Calculated properties

formula & functional & remark & E$_{TS}$ − E$_{IS}$, with the adsorbed reactant as initial state [eV] & saddle-point energy with respect to the gaseous reactant [eV] \\
\hline
the reaction CH3CH2I* → C2H5* + I* on Ir(111) & rev-vdW-DF2 & this method missed its lab check; further bonds break past the saddle & 0.21 & -0.96 \\